Q: What does r2SCAN give for orthorhombic platinum monogermanide(110) (7.8 Å slab)?
A: The work function is 4.8 eV.

Task: estimate the HSEsol result for the (100) surface of CaCu2As2 (space group P4/nmm) (8.2 Å film).
Answer: work function 4.5 eV

Q: What does vdW-DF-C09 give for the (0001) surface of Ta2Nb5 (space group R-3m) (13.3 Å film)?
A: The work function is 3.5 eV.

Task: estimate the r2SCAN+D3(BJ) result for MgYPd$_{2}$(110) (space group P4/mmm) (9.5 Å slab).
Answer: work function 3.6 eV

Q: What does r2SCAN give for LuB$_{2}$C(100) (space group Pbam) (13.3 Å slab)?
A: The work function is 3.3 eV.

Task: estimate the PBEsol result for Cs$_{2}$Ni$_{3}$Te$_{4}$(110) (space group Fmmm) (11.4 Å slab).
Answer: work function 3.2 eV

Task: estimate the r2SCAN+D3(BJ)-ATM result for the (11-20) surface of HfTaVC2 (space group R3m) (7.8 Å film).
Answer: work function 3.3 eV

Q: What does r2SCAN give for AuIn$_{8}$(100) (space group I4/mmm) (9.8 Å slab)?
A: The work function is 3.9 eV.

Q: What does rev-vdW-DF2 give for RuPt$_{2}$(001) (space group I4/mmm) (17.5 Å slab)?
A: The work function is 5.7 eV.

Task: estimate the PBEsol result for the (001) surface of V3SiC (space group Pnma) (22.2 Å film).
Answer: work function 4.3 eV

Task: estimate the r2SCAN result for the (100) surface of Th2NSbO (space group I-4m2) (12.0 Å film).
Answer: work function 3.2 eV

Q: What does r2SCAN give for TaAu$_{5}$(100) (space group C2/m) (11.9 Å slab)?
A: The work function is 4.5 eV.

Q: What does SG4 give for Ca$_{3}$Ir$_{4}$Sn$_{4}$(001) (space group I-43m) (8.0 Å slab)?
A: The work function is 4.2 eV.

Task: estimate the WC result for V$_{2}$RhPt$_{3}$(110) (space group Pmm2) (4.4 Å slab).
Answer: work function 5.1 eV

Q: What does HSE06 give for Pt$_{3}$Pd$_{2}$Ga(010) (space group C2/m) (12.5 Å slab)?
A: The work function is 5.0 eV.

Task: estimate the PBEsol result for NiAgCu$_{4}$(11-20) (space group P-3m1) (7.8 Å slab).
Answer: work function 4.5 eV